DFT results

We ran HISS on a (10-10)-oriented surface of RhAgRb2Cl6 (P-3m1) (film thickness 12.0 Å) and found that its calculated direct band gap is 3.740 eV.